Calculated properties

With HISS, we obtain for B3 C1 Ga4 Zr8 in R-3m (remark: doubtful: it includes the strain energy of another functional's geometry) an alloy formation enthalpy from the R-3m parent compounds Zr2GaC and Zr2GaB of -2.594 meV/atom.